When NiAs-type scandium monotelluride is calculated with PBEsol (remark: doubtful), the Fermi-surface average of v_F is 3.121 10⁵ m/s. We ran WC on ordered Cd0.5Zn0.5Rh [Fm-3m] (remark: doubtful) and found that its Fermi-surface average of v_F is 4.214 10⁵ m/s. When ScRhAu2 [P4/mmm] is calculated with AM05 (remark: doubtful), the Fermi-surface average of v_F is 4.512 10⁵ m/s. When CaSn2Sb [P4/mmm] is calculated with r2SCAN+D3(BJ) (remark: doubtful), the Fermi-surface average of v_F is 7.494 10⁵ m/s. We ran WC on SrPdCu2 [R-3m] and found that its Fermi-surface average of v_F is 6.433 10⁵ m/s. We ran HSE06 on WCu2Ni [Pmmm] (remark: doubtful) and found that its Fermi-surface average of v_F is 4.018 10⁵ m/s. When SrMgAu2 [P4/mmm] (on the lattice of CaMgAu2) is calculated with LDA (remark: doubtful), the Fermi-surface average of v_F is 6.735 10⁵ m/s. When CaMgLaAg [P4mm] is calculated with BEEF-vdW (remark: doubtful), the Fermi-surface average of v_F is 2.940 10⁵ m/s. When Mg2AuSn [P4/mmm] is calculated with PBEsol, the Fermi-surface average of v_F is 10.73 10⁵ m/s, the direction-averaged Drude plasma frequency is 9.121 eV, the unscreened plasma energy in the basal plane is 9.600 eV, the bare c-axis plasma frequency ω_p,c is 8.079 eV, the orientationally averaged ρλ figure of merit is 8.345 10⁻¹⁶ Ω m² and the ρλ figure of merit for basal-plane transport is 7.647 10⁻¹⁶ Ω m². When hafnium monosilicide [Cmcm] is calculated with LDA (remark: doubtful), the Fermi-surface average of v_F is 5.218 10⁵ m/s. We ran rVV10 on HfZr2Al [P4/mmm] (remark: doubtful) and found that its Fermi-surface average of v_F is 2.744 10⁵ m/s. We ran r²SCAN on La2AgMg [Amm2] and found that its Fermi-surface average of v_F is 3.249 10⁵ m/s, its G_Hill is 13.57 GPa, its E_Hill is 35.96 GPa, its Poisson's ratio ν_H in the Hill approximation is 0.325, its longitudinal wave velocity of the polycrystalline aggregate is 3.001 km s⁻¹ and its polycrystalline shear wave velocity is 1.527 km s⁻¹. We ran PBEsol on CeAg2Ga [Fm-3m] and found that its Fermi-surface average of v_F is 1.567 10⁵ m/s, its spin polarization around the Fermi energy is 63.21 %, its largest local magnetic moment (spin contribution) is 0.533 μB, its G_Hill is 13.21 GPa, its E_Hill is 37.76 GPa and its C11 is 107.1 GPa. When ordered Ta0.5Nb0.5W [F-43m] (keeping the TaW2Mo lattice) is calculated with PBEsol (remark: doubtful), the Fermi-surface average of v_F is 7.443 10⁵ m/s. We ran PBEsol on HfZrLiAg [P4mm] (remark: doubtful) and found that its Fermi-surface average of v_F is 4.495 10⁵ m/s. We ran r²SCAN on ordered AuMg0.5Zn0.5 [P4/mmm] (keeping the Au2AgZn lattice) (remark: doubtful) and found that its Fermi-surface average of v_F is 11.73 10⁵ m/s. We ran optB86b-vdW on Ir2InGa [P4/mmm] (remark: doubtful) and found that its Fermi-surface average of v_F is 7.769 10⁵ m/s. We ran MS2 on hcp iridium (remark: doubtful) and found that its Fermi-surface average of v_F is 5.295 10⁵ m/s. When MoAgGa2 [P4/mmm] is calculated with vdW-DF3-opt1 (remark: doubtful), the Fermi-surface average of v_F is 4.247 10⁵ m/s. We ran LAK on MgZr [P-3m1] (remark: doubtful) and found that its Fermi-surface average of v_F is 3.468 10⁵ m/s. When HfCu2Zn [P4/mmm] is calculated with OFR2 (remark: doubtful), the Fermi-surface average of v_F is 4.175 10⁵ m/s. We ran SCAN+rVV10 on LuCoC2 [Amm2] (+2.25% [001]/[010] shear strain) (remark: doubtful) and found that its Fermi-surface average of v_F is 2.577 10⁵ m/s. We ran r²SCAN on tin arsenide [P63/mmc] (remark: doubtful) and found that its Fermi-surface average of v_F is 9.767 10⁵ m/s. When AgZn3 [I4/mmm] is calculated with PBEsol (remark: doubtful), the Fermi-surface average of v_F is 10.30 10⁵ m/s.